Crystal; Case; Theory; Shortest center-to-ligand Re-I distance [Å]; Maximum centre-to-ligand Re–I distance [Å]; I-Re-I bond angle (min.) [degrees]; Widest I–Re–I angle [degrees]
gaseous ReI3; name: rhenium triiodide; ωB97X-D3(BJ); 2.543; 2.553; 98; 131